Calculated properties

Ta$_2$TiMo$_9$ (Immm, #71) was studied in PET-OMat-S (machine-learned potential), where its v$_t$ (polycrystal) equals 2.784 km/s and its θ$_D$^el equals 368.3 K.

MnNi$_3$S$_4$ (P-43m, #215) (-0.75% isotropic strain within the (110) plane) was studied in PET-OMat-S (machine-learned potential) (remark: without LO-TO splitting), where its highest optical phonon frequency at Γ equals 427 cm-1.

Within HSE, fcc iridium is found to have a mean density of states in a window of roughly ±0.2 eV centred on E$_F$ of 0.721 states/eV per atom and a ⟨v$_F$⟩ of 9.561 10⁵ m/s.

Within HSE, SnSi$_7$ (P-4m2, #115) (+1.2% isotropic strain within the (001) plane) is found to have a calculated minimum vertical band gap of 0.902 eV.

CdHg$_2$ZnTe$_4$ (P-4m2, #115) (+2% (110) biaxial strain, out-of-plane dimension fixed) was studied in evGW0@r2SCAN, where its calculated minimum vertical band gap equals 0.554 eV.

Ba2AlNi3Ge4 (C222) was studied in GGA-PBEsol (remark: doubtful: the cell and its end members may not have kept one structure), where its enthalpy of mixing ΔH$_{mix}$ from the I4/mmm end members BaAl$_2$Ge$_2$ and BaNi$_2$Ge$_2$ equals 18.79 meV/atom.

Within EAM (force field), MoPd$_5$ (P-62m, #189) (remark: without LO-TO splitting) is found to have a highest optical phonon frequency at Γ of 198 cm-1.

Within HSE, Ac$_2$YTl$_3$Te$_6$ (C2/m, #12) (+1% isotropic strain within the (010) plane) is found to have a calculated E$_g$ of 1.69 eV.

BaGeF4 (Amm2) was studied in PET-MAD-S 1.6 (machine-learned potential), where its G$_H$ equals 14.44 GPa, its VRH Young's modulus equals 39.21 GPa, its Poisson's ratio ν$_H$ in the Hill approximation equals 0.358, its longitudinal wave speed c$_L$ in a polycrystal equals 3.869 km/s, its v$_t$ (polycrystal) equals 1.820 km/s and its θ$_D$^el equals 232.0 K.

Zn$_4$S$_3$Se (Cm, #8) was studied in mTASK, where its calculated E$_g$ equals 3.76 eV.

germanium disulfide (GeS$_2$) (I-42d, #122) (under 4 GPa) was studied in r²SCAN, where its a equals 5.178 angstrom, its unit-cell parameter c equals 9.412 angstrom, its calculated density equals 3.600 g/cc, its mean nearest-neighbour distance equals 2.209 angstrom, its shortest bond length from Ge to its first coordination sphere equals 2.209 angstrom and its largest Ge–ligand distance in the first coordination shell equals 2.209 angstrom. In the lab, GeS2 (II, I-42d) at ambient pressure shows a = 5.48, c = 9.14 Å. In the lab, GeS2 (β (low-temperature form)) at ambient pressure shows a density of 2.99 g/cm³.

Ag$_2$Zn (I4/mmm, #139) (+1.2% isotropic strain within the (100) plane) was studied in M11-L, where its mean density of states in a window of roughly ±0.2 eV centred on E$_F$ equals 0.289 states/eV per atom and its ⟨v$_F$⟩ equals 11.31 10⁵ m/s.

Within HSE, Ba₂LaO₆Ru (No. 2) (-0.5% biaxial strain parallel to (100)) (remark: not the ground state) is found to have a largest Ba–ligand distance in the first coordination shell of 3.370 angstrom and a strain component in the direction normal to (100) of 0.580 %.

GaAl$_4$Sb$_5$ (I-4m2, #119) was studied in SCAN0, where its calculated E$_g$ equals 2.11 eV. As measured, Al0.8Ga0.2Sb (alloy, F-43m) has a band gap of 1.49 eV (300 K, cast ingot, p-type 8.6e17 to 2.8e18 cm-3, optical).

Within HISS, ScInZr$_4$N$_6$ (C2/m, #12) is found to have a calculated E$_g$ of 0.00 eV.

Cs$_2$TaOBr$_4$Cl (I4mm, #107) was studied in DFT-LDA, where its enthalpy of mixing ΔH$_{mix}$ from the I4mm end members Cs$_2$TaOCl$_5$ and Cs$_2$TaOBr$_5$ equals 6.981 meV/atom.

Within DFT-LDA, SnCSi (P3m1, #156) is found to have a cell volume per atom of 16.4 Å^3/atom.

W5MoN6 (P3m1) was studied in PET-OMat-S (machine-learned potential), where its bulk modulus B equals 291 GPa.

CuNiGe3O8 (Cm) (-2.25% biaxial strain in the (100) plane) was studied in HSE (remark: doubtful: two programs disagree under PBEsol), where its strain energy per atom equals 15.26 meV/atom.

Within r²SCAN, LaPt$_3$Ga$_4$ (P4/mmm, #123) is found to have a cell volume per atom of 18.9 Å^3/atom.

CdAlSiN$_3$ (P2$_1$, #4) was studied in HSEsol (remark: without LO-TO splitting), where its highest optical phonon frequency at Γ equals 929 cm-1.

Within HSE, HfAu$_4$ (I4/m, #87) (uniaxial strain ∥ [001]: +1%) is found to have a cell volume per atom of 17.8 Å^3/atom.

Mg$_2$Sc$_2$Ag$_3$Zn (P-4m2, #115) was studied in HSE12s, where its mean density of states in a window of roughly ±0.2 eV centred on E$_F$ equals 0.549 states/eV per atom.

Al$_6$P$_5$As (P3m1, #156) (under 0.5 GPa) was studied in r²SCAN, where its a equals 3.886 angstrom, its unit-cell parameter c equals 19.04 angstrom, its calculated density equals 2.612 g/cc, its mean nearest-neighbour distance equals 2.370 angstrom, its shortest bond length from As to its first coordination sphere equals 2.410 angstrom and its largest As–ligand distance in the first coordination shell equals 2.446 angstrom.